trigonal BaMgAg2V2O8 [P-3] by PBEsol -> E_f -2.20 eV atom⁻¹
orthorhombic InS by TASK -> electron effective mass m* 0.27 m_e [expt.: electron mass = 0.4 m_e (orthorhombic)]
SiHBr3 [P63], at 2 GPa by HSE06+D3 -> calculated Eg 5.77 eV
hexagonal NaNi2Ga [P6_3/mmc] by HSE06 -> min. optical phonon freq. at Γ (imag. as negative) 31.30 1/cm
KNbI5Cl [P1] by PBEsol -> volume 38.8 Å3/atom
triclinic Li2SnI4 [P-1], P-1 order by HSE12 (remark: doubtful: it includes the strain energy of another functional's geometry) -> total energy with respect to the C2/m-ordered phase -1.309 meV atom⁻¹
Rb2CoF6 [Fm-3m], -2.4% uniaxial strain along [001] by HSE06 -> calculated Eg 2.53 eV
trigonal HfW2O8 [P-3m1] by HSE06+D3(BJ) (remark: doubtful: it includes the strain energy of another functional's geometry) -> E_f -2.46 eV atom⁻¹